{"compound": "zinc-blende silicon carbide", "system": "carbon–silicon divacancy, 3C polytype, charge 0, spin 1, about C3v symmetry, nucleus: C with 4 Si at 1.88 to 1.91 Å, 2.98 Å from the atom with the most spin, mean of 3 alike", "method": "DD-PBE0 on HSE06 geometries", "A_iso(¹³C) [MHz]": 5.24, "¹³C anisotropic hyperfine parameter b (A∥ = a + 2b) [MHz]": 1.43, "site spin magnetisation (Voronoi-cell integration) [electrons]": 0.025}